r2SCAN+rVV10 run on Ge(111) with a full layer of H, one on each top Ge atom, etch step I(g) → I (on the site's own Ge), with none of the surface's bonds parted (the first reaction of I• near the Ge-Ge back bond of (*Ge)3GeI), 1.25 nm^2 surface supercell (remark: its electronic state is in doubt; the product is barely a minimum) finished: length of the new Ge-I bond in the product = 2.89 Å